| compound | symmetry | functional | mean atomic volume [Å^3/atom] |
|---|---|---|---|
| GaAlP₂ | R3m, rhombohedral | PBE | 20.9 |
| CoNi₂RhAl₄ | Pmmm, orthorhombic | PBE | 12.4 |